DFT results

crystal & space group & system & method & result \\
\hline
cubic Nb$_3$Zn$_3$N & Fd$\bar{3}$m & neutral V$_{N}$ center & r²SCAN & vacancy-induced change in total magnetic moment 0.00 Bohr magnetons \\
trigonal zirconium tungstate & P$\bar{3}$m1 & - & r2SCAN+rVV10 & highest Γ-point phonon frequency including LO–TO splitting 1048 cm-1; static dielectric constant perpendicular to the layers 6.22 \\
Ge2SiSe6 & C2/c & - & r2SCAN+rVV10 & heat of formation -0.3 eV per atom \\
monoclinic SrYF$_5$ & C2/c & - & DD-r2SCANH with spin-orbit coupling & E$_g$^dir − E$_g$ (DD-r2SCANH) 0.00 eV \\